formula  symmetry  case  theory  result
Co11Si5  Pm-3m  -  LDA  average DOS within approximately ±0.4 eV of the Fermi level 1.289 states/eV per atom; spin polarization near EF -56.62 %; maximum local spin moment 1.240 μB
Cr3N4Nb4W  Amm2, #38  -0.5% uniaxial strain along [100]  r²SCAN+rVV10  average DOS within approximately ±0.4 eV of the Fermi level 0.346 states/eV per atom
Pd3Ni3GeSi5  P4mm  -3.6% uniaxial strain along [110], other dimensions held  LDA  average DOS within approximately ±0.4 eV of the Fermi level 0.297 states/eV per atom
MgNb2Pt9  P4/mmm, #123  -  PBEsol  average DOS within approximately ±0.4 eV of the Fermi level 0.539 states/eV per atom
AlGa6N3Sb4  R3m, #160  -  r²SCAN  average DOS within approximately ±0.4 eV of the Fermi level 0.184 states/eV per atom
HfZr2CrC4  P-1  C2/m order  HSE06  average DOS within approximately ±0.4 eV of the Fermi level 0.188 states/eV per atom; spin polarization near EF 50.95 %; maximum local spin moment 2.450 μB
TaIr3Al2  P63/mmc  -  LDA (VWN)  average DOS within approximately ±0.4 eV of the Fermi level 0.416 states/eV per atom
N8Ti3Y5  I4/mmm, #139  C2/m order with 58% unlike pairs  PBEsol  average DOS within approximately ±0.4 eV of the Fermi level 0.267 states/eV per atom; Voigt–Reuss–Hill shear modulus 146.1 GPa; Hill Young's modulus EH 353.7 GPa; energy difference ΔE with respect to the R-3m ordered configuration 75.34 meV atom⁻¹; Poisson's ratio (Voigt–Reuss–Hill average) 0.210; polycrystalline P-wave velocity 8.226 km/s
Hf6NO  P3, #143  -  HSE06  average DOS within approximately ±0.4 eV of the Fermi level 0.342 states/eV per atom
MnPd8  I4/mmm, #139  no spin  PBEsol  average DOS within approximately ±0.4 eV of the Fermi level 1.774 states/eV per atom; ΔE vs. FM start 1429 meV per Mn atom
Al12W  Im-3, #204  -  PBEsol  average DOS within approximately ±0.4 eV of the Fermi level 0.343 states/eV per atom
HgScAu  P-62m  -  PBEsol  average DOS within approximately ±0.4 eV of the Fermi level 0.668 states/eV per atom; Voigt–Reuss–Hill shear modulus 31.09 GPa; Hill Young's modulus EH 84.82 GPa; C11 174.9 GPa; C12 107.5 GPa; C13 87.81 GPa